DFT results

At the DFT-PBE level, In₂GaSc₂Sb₅ (Imm2) shows a formation energy of -0.21 eV/atom.